Simulation summary

We ran r2SCAN on the N–Si complex (NO–SiHf) in ordered Hf0.5Zr0.5O2 (space group Pc, #7) (polar orthorhombic phase, Hf and Zr in alternate (001) planes, charge -1, at a 4-fold site of O, C1 symmetry, local vibrational mode: the 3rd highest of 3) (remark: its lab check passed, but had no case like this) and found that its harmonic wavenumber is 855 cm⁻¹, its harmonic vibrational frequency with silicon-30 substituted for the defect's silicon-28 atom is 853 cm⁻¹ and its localised-mode wavenumber in the harmonic approximation for ¹⁵N rather than ¹⁴N on the defect's N site is 851 cm⁻¹.

We ran DD-r2SCAN on N at an interstitial site (N_i) in baddeleyite (ZrO2) (net magnetization 0 μB (q = +3), 1 μB (q = +2)) (remark: the host also self-traps holes; such barriers missed their lab check, and real ones can be far lower) and found that its Eb,p (classical, CC diagram, q = +2 before capture) is 0.00 eV and its Marcus activation energy for hole capture by the defect in charge state +2 is 0.00 eV.

We ran harmonic transition-state theory on RPBE//rev-vdW-DF2 on the reaction HCOOH* → CHOH* + O* on Ru(10-15) precovered with 1.8 PhEt per nm² (1.69 nm² cell, PhEt: ethylbenzene) (remark: any barrier to entering the layer is left out) and found that its decadic logarithm of the reactive sticking coefficient at 300 °C in the absence of blocking by the layer is -9.6.

When CoCl adsorbed on the CH3-precovered (6.6 nm⁻²), Al/Co-terminated CoAl(110) surface (in-plane cell area 0.91 nm²) is calculated with rev-vdW-DF2, the sum of net atomic Bader charges over the adsorbate is -0.93 e, the Δφ on adsorption is 0.10 eV and the highest-frequency harmonic mode of the adsorbate is 352 cm⁻¹.

When SiCH3 adsorbed on the Si/Ti-terminated Ti5Si3(0001) surface is calculated with optB88-vdW//rev-vdW-DF2 (remark: the same calculation in rev-vdW-DF2 missed its lab check; the program warned about an electronic state), the formation energy (gas-phase references: CH4, SiH4, H2) is -0.54 eV.

When Co diffusion along the Σ5(310)[001] STGB in fcc Rh is calculated with r2SCAN (remark: this method missed its lab check), the excess energy of Co on a substitutional site over the most favorable Co configuration there is 0.00 eV, the ΔE(Co_Rh–V_Rh) vs. the lowest-energy Co configuration there is 1.32 eV and the ΔE_int for Co (interstitial or interstitialcy, relative to the most stable Co state there) is 0.43 eV.

When the Ga–N complex (GaZn–NO) in B4 ZnO (charge 0, Cs symmetry, local vibrational mode: the 2nd highest of 4) is calculated with r2SCAN (remark: its lab check passed, but had no case like this; may lie within the host's longitudinal optical band), the harmonic wavenumber is 612 cm⁻¹ and the localised-mode wavenumber in the harmonic approximation for ¹⁵N rather than ¹⁴N on the defect's N site is 596 cm⁻¹.

When an α-In2Se3-type monolayer of In2S3 (at -2% biaxial strain, in a form with sixfold metals and the middle anion off-centre, on the polar form's lattice) is calculated with PBEsol (remark: not checked against measurements), the total-energy difference E − E(polar) is -84.62 meV per 5-atom cell.

When the Zn–Zr complex (ZnGa–ZrGa) in beta-Ga2O3 (space group C2/m, #12) (charge +1, spin 1/2, on the Ga site with 4 O at a mean 1.84 Å and the Ga site with 6 O at a mean 2.00 Å, about C1 symmetry, nucleus: Ga with 4 O at 1.83 to 1.87 Å, 3.19 Å from the atom with the most spin) is calculated with HSE06 (remark: the isotropic part lacks core polarization), the ⁶⁹Ga principal hyperfine coupling constant (smallest in magnitude) is -28.0 MHz, the middle principal value of A(⁶⁹Ga) by magnitude is -29.6 MHz and the largest-magnitude principal value of the ⁶⁹Ga hyperfine tensor is -30.1 MHz.

We ran ωB97M-V//ωB97X-D3(BJ) on gaseous Hf(NHMe)(NMe2)3 (name: tris(dimethylamido)(methylamido)hafnium) (remark: the ion is at best metastable) and found that its weight of Hf-centered 5d orbitals in the relaxed anion's excess-electron orbital is 42 %, its weight of Hf-centered 6s orbitals in the relaxed anion's excess-electron orbital is 23 %, its excess-electron orbital weight outside the occupied free-atom shells (relaxed anion) is 22 % and its excess-electron orbital RMS radius (optimised anion) is 2.5 Å.

When the clean MgO(100) surface with an adsorbed Mg_5 cluster (no chemical reaction with the support) is calculated with rev-vdW-DF2 (remark: the same calculation in r2SCAN+rVV10 missed its lab check; a larger cell may hold a lower, longer shape), the ΔE(upright or heaped − flat-lying) is -0.31 eV.

We ran HSE06 ΔSCF on an O atom (bonded to 1 Si at 1.59 Å and 1 Hf at 2.02 Å with an angle of 160°; 5.0 Å from the defect's centre; 0.2 Å into the amorphous SiO2 from the interface) at interstitial O (charge -2; 1.4 Å into the amorphous SiO2 from the interface) in a stack of amorphous HfO2 on amorphous SiO2 (remark: atoms' shifts narrowly missed their lab check; one small model of the interface; includes a wider rearrangement of the stack; a lower structure may be missing) and found that its O 1s chemical shift relative to the same atom in the absence of the defect is -0.41 eV.

When an ordered monolayer of the thiol C11H24S (R-SH → RS* + ½ H2, R = undecyl) on (111) face of bare aluminum (packing density 4.15 molecules/nm², 2 per supercell) is calculated with optB88-vdW on rev-vdW-DF2 geometries (remark: not checked against measurements; a thicker slab binds a little more weakly), the ΔE_rxn per molecule (vs uncoated surface + gas, negative if favourable) is -2.46 eV.

When the band of the Si-O stretch of O bonded to three Hf and Si (one mode per cell) at the reacting site after the step O-H* + SiCl4 → O-SiCl3* + HCl on hydroxylated monoclinic HfO2(-111), with 2.3 terminal OH and 2.3 bridging OH per nm² (1.3 nm² cell) is calculated with PBEsol (remark: such values missed their lab check in r2SCAN+rVV10; the product may have lower forms), the harmonic wavenumber is 576 cm⁻¹.

We ran RPBE//rev-vdW-DF2 on the reaction CH2CH* → C2H2* + H* on Al/Rh-terminated RhAl(110) precovered with 15.8 Al per nm² (1.01 nm² cell) and found that its transition-state energy relative to that on the clean surface, both referenced to the gas phase is 0.39 eV.

When an O atom (bonded to 1 In and 3 Zn; 2.70 Å from the defect) at an O vacancy with two H 4.3 Å away (charge 0; as two H on metals; the missing O was bonded to 4 In; the metals nearest to the vacant site are In at 2.2 Å, In at 2.7 Å, In at 2.7 Å, In at 2.9 Å and Zn at 3.0 Å) in a-InZnO (In:Zn = 1:2) is calculated with LAK on r2SCAN geometries (remark: such values missed their lab check; a learned potential made the glass; includes a lasting rearrangement of the glass), the oxygen-17 quadrupolar coupling C_Q is 2.60 MHz.

We ran PBEsol on the band of the antisymmetric C-H stretch of CH3 bonded to C (4 modes per cell) at the reacting site after the step O-SiMe3* + SiH2(NEt2)2 → O-SiH2(NEt2)* + SiMe3(NEt2) (earlier: SiMe3(NMe2) binds at O-H and loses NMe2 as HNMe2) on OH-terminated α-cristobalite SiO2(101) with 4.9 single Si-OH groups per nm² (in-plane cell area of 1.6 nm²) (remark: such values missed their lab check in r2SCAN+rVV10; the product may have lower forms) and found that its intensity-weighted band center in the harmonic approximation is 3033 cm⁻¹.

When the Mg–N complex (MgAl–NO) in α-Al2O3 (charge +1, spin 1/2, about C1 symmetry, nucleus: N with 1 O at 1.42 Å, 2 Al at 1.93 to 2.06 Å and 1 Mg at 2.15 Å, part of the defect and with the most spin) is calculated with HSE06, the ¹⁴N HFC principal value Aii (lowest in magnitude) is -7.74 MHz, the principal component of A(¹⁴N) with the second-largest magnitude is -8.80 MHz, the ¹⁴N hyperfine A-tensor eigenvalue with the largest absolute value is 111 MHz and the core contribution to A_iso(¹⁴N) is -39.2 MHz.

When the polar Pca2₁ phase of ZrO2 with 6.25 cat.% Ca and compensating vacancies on 3.12% of O sites ((111) growth plane, 0% biaxial strain, disorder represented by a single quasi-random Zr30Ca2O62 supercell) is calculated with r2SCAN+rVV10 (remark: the polar phase is strongly distorted), the Ca effective coordination number is 6.9, the average bond distance of Ca to its bonded neighbors is 2.376 Å, the Zr effective coordination number is 6.6, the average bond distance of Zr to its bonded neighbors is 2.145 Å, the O effective coordination number is 3.4 and the average bond distance of O to its bonded neighbors is 2.152 Å.

When an H atom (neighbours Ga at 1.59 Å (which has 3 O), In at 2.16 Å (5 O); nearest O at 2.31 and 2.36 Å) at an O vacancy with one H 2.7 Å away (charge 0; as H on metal; the missing O was bonded to 2 In and 2 Ga; the metals nearest to the vacant site are In at 1.9 Å, Ga at 2.1 Å, In at 2.2 Å, Ga at 2.5 Å and Ga at 3.6 Å) in a-InGaO (In:Ga = 2:1) is calculated with r2SCAN (remark: not checked against measurements; a learned potential made the glass; this form is never the stable one in HSE06), the ¹H a_iso is 84.6 MHz, the weakest principal hyperfine coupling to the hydrogen-1 nucleus is 81.6 MHz, the middle eigenvalue of the ¹H hyperfine matrix (ordered by magnitude) is 82.6 MHz and the largest-magnitude principal value of the ¹H hyperfine tensor is 89.6 MHz.

When a substitutional Ni impurity at the Ge site (NiGe) in rutile GeO2 (charge -2, spin 1, about D2h symmetry, nucleus: Ge with 6 O at 1.81 to 1.96 Å, 3.39 Å from the atom with the most spin, mean of 4 alike) is calculated with DD-PBE0 on HSE06 geometries (remark: the isotropic part lacks core polarization), the ⁷³Ge Fermi contact hyperfine interaction is -1.04 MHz and the b(⁷³Ge) (hyperfine tensor with A∥ = a + 2b) is -0.09 MHz.

When one impact of a neutral 5 eV Cl atom on bare Mo(110) slab (normal incidence, impact line 0.87 Å from a top Mo atom and 0.84 Å from another Mo atom 2.1 Å below the top, slab at 0 K, at peak force on the projectile) is calculated with r2SCAN+rVV10 on r2SCAN geometries (remark: not checked against measurements; one trajectory, not a mean), the E_pot relative to the resting slab plus the isolated projectile is 1.30 eV.

We ran harmonic transition-state theory on r2SCAN+rVV10//rev-vdW-DF2 on the dissociation of adsorbed NH3 into adsorbed NH2 and H on the Ir(211) surface precovered with 1.6 MeCp ligands per nm² (in-plane cell area 1.82 nm²) (remark: the same calculation in rev-vdW-DF2 missed its lab check on clean surfaces' barriers) and found that its log10(kf/s⁻¹) at 200 °C is 4.4, its log10(kf/s⁻¹) at 300 °C is 5.9, its log10(kf/s⁻¹) at 400 °C is 7.0 and its 300 °C reverse rate constant per site at unit coverages, log10(k/s⁻¹) is -1.6.

When a substitutional Ag impurity at the Si site (AgSi) in zincblende Si0.5Ge0.5 (chemically ordered alloy, total spin moment of 1 μ_B in the 0 charge state and 2 μ_B in the -1 charge state) is calculated with HISS (remark: the spin is unsure), the generalized coordinate change ΔQ, charge states 0/-1 is 1.96 amu^½ Å and the maximum ionic displacement between the 0 and -1 charge states is 0.10 Å.

When the band of the bend of OH bonded to Ga and In (the higher in wavenumber of 2 such; one mode per cell) at the reacting site after the step O-MoO2Cl* + H2O → O-MoO2(OH)* + HCl (earlier: MoO2Cl2 binds at O-H and loses Cl as HCl) on amorphous InGaZnO4 with 6.9 OH per nm² (1.2 nm² cell) is calculated with PBEsol (remark: not checked against measurements; one small patch, and a learned potential made the glass; the product may have lower forms; rough, from few k-points), the IR intensity per cell summed over both in-plane directions is 290 km/mol.

We ran PBEsol on Li at an interstitial site (Li_i) in rutile SnO2 (space group P4_2/mnm, #136) (charge state +1) and found that its Li–O distance to the 4 nearest O neighbors is 1.86 Å, its Li–O stretching force constant for the 4 nearest O neighbors is 3.6 eV/Å², its Li–Sn distance to the 4 nearest Sn neighbors is 2.65 Å and its Li–Sn stretching force constant for the 4 nearest Sn neighbors is 3.3 eV/Å².

We ran TASK on r2SCAN geometries on AlP (F-43m) with Si on 1.56% of the P sites (3.8×10²⁰ cm⁻³) (periodic array of neutral dopants, at the undoped r2SCAN lattice, site symmetry -43m, no spin-orbit coupling) (remark: not checked against measurements; another form is close in energy, and other methods may prefer it; its carriers are neither clearly free nor bound; the valence band edge is ill-defined) and found that its energy shift on doping of the lowest component of the split valence band maximum in the majority-spin channel is -0.151 eV, its majority-spin spectral weight of the lowest VBM sublevel is 44 %, its ΔE on doping, 2nd-lowest split VBM level (majority spin) is 0.191 eV and its majority-spin spectral weight of the second-lowest VBM sublevel is 55 %.

When Si3N4(11-21) (space group P6_3/m, #176) (β-Si3N4-type structure, 13.8 Å slab, relaxed in the 1×1 cell, a corrugated cut whose sides interlock by 0.52 Å, with Si outermost on both sides, for the N atom 0.57 Å below the outermost atom) is calculated with r2SCAN (remark: a lower structure may be missing; may depend on the slab's thickness), the outward relaxation relative to the bulk-terminated position is -0.06 Å, the displacement parallel to the surface from the ideal bulk site is 0.30 Å, the net Bader charge is -2.26 e and the closest N-Si contact is 1.687 Å.

When an O atom (bonded to 2 Si at 1.66 to 1.67 Å with an angle of 164°; 2.7 Å from the defect's centre; 2.8 Å into the amorphous SiO2 from the Si0.75Ge0.25/SiO2 interface at the channel's lower face) at interstitial H (charge +1; 2.8 Å into the amorphous SiO2 from the SiO2/HfO2 interface nearest the channel's lower face) in a stack of HfO2/SiO2 on Si0.75Ge0.25(001) pseudomorphically strained to Si is calculated with r2SCAN ΔSCF on HSE06 geometries (remark: atoms' shifts narrowly missed their lab check; one small model of the interface; the alloy is an ordered stand-in), the shift in the oxygen 1s binding energy from its average in the interior of the amorphous SiO2 on the channel's upper face in the structure without the defect is 0.91 eV.

We ran optB88-vdW//rev-vdW-DF2 on the reaction Ti(CH3)2Cp2* → Ti(cyclo[CCHCHCHCH])(CH3)2(Cp)* + H* on Si-terminated C54-TiSi2(111) precovered with 13.2 H per nm² (in-plane cell area 1.82 nm²) (remark: the same calculation in rev-vdW-DF2 missed its lab check on clean surfaces' barriers; the layer has a lower arrangement that the search missed; the surface itself rearranges; counts from the reactant's rearranged layer; the top may be too high, as its layer is in a higher form than the reactant's; the search may have missed a lower arrangement of the layer; may include a further rebuilding of the surface) and found that its saddle-point energy with respect to the gaseous reactant is 0.91 eV and its transition-state energy relative to that on the clean surface, both referenced to the gas phase is 0.58 eV.

When an O atom (neighbours Zn at 1.96 Å (which has 4 O), In at 2.09 Å (5 O), In at 2.11 Å (7 O); 2.72 Å from the defect) at interstitial H (charge -1; as H on metal; nearest metals In at 1.8 Å, In at 1.9 Å, Zn at 2.7 Å, Zn at 3.0 Å and In at 3.2 Å) in amorphous In-Ga-Zn-O (In:Ga:Zn = 2:1:1) is calculated with r2SCAN (remark: such values missed their lab check; a learned potential made the glass; usually not the lowest form at this charge), the oxygen-17 quadrupolar coupling C_Q is 2.97 MHz and the quadrupolar asymmetry parameter ηQ is 0.50.

We ran HSE06 on the Al–O complex (Al_Si–O_i) in diamond cubic Si (space group Fd-3m, #227) (net magnetization 0 μB (q = +1), 1 μB (q = 0)) (remark: one charge is never the lowest (negative U); one vibration describes it poorly; such values missed their lab check) and found that its effective phonon energy ħΩ in charge state +1, along the +1/0 configuration coordinate is 37 meV and its effective phonon energy ħΩ in charge state 0, along the +1/0 configuration coordinate is 23 meV.